At the DFT-r2SCAN level, Au3PSe4 (Pmn2_1) (remark: without LO-TO splitting) shows a highest Γ-point phonon frequency of 391 cm-1.
At the DFT-r2SCAN level, Cu3Au-type PdCu3 (-1.5% uniaxial deformation along [110]) (remark: doubtful: the k-mesh, or the interpolation on it, may be too coarse) shows a mean density of states in a window of roughly ±0.2 eV centred on EF of 0.353 states/eV per atom and a mean Fermi speed of 7.356 10⁵ m/s.
At the DFT (LDA) level, FeNiB2 (Imma) shows a mean density of states in a window of roughly ±0.2 eV centred on EF of 0.481 states/eV per atom, a spin polarization P close to the Fermi level of -35.86 % and a largest local magnetic moment (spin contribution) of 0.697 Bohr magnetons.
At the r2SCAN+rVV10 level, MoPt2Se6 (C2/m) shows a mean density of states in a window of roughly ±0.2 eV centred on EF of 0.286 states/eV per atom, a spin polarization P close to the Fermi level of 73.94 % and a largest local magnetic moment (spin contribution) of 1.896 Bohr magnetons.